DFT results

Compound & Method & Remark & Thermochemical threshold energy at 0 K [eV] \\
\hline
the gas-phase dissociative electron attachment e⁻ + Ta(OEt)3 → Ta(OEt)2 + OEt⁻ & ωB97M-V//ωB97X-D3(BJ) & not checked against measurements; a ground state's spin is unsure & 3.17 \\
F⁻ + SbFBr⁺ ion-pair channel of gas-phase SbF$_2$Br under electron impact & ωB97M-V//ωB97X-D3(BJ) & not checked against measurements & 9.73 \\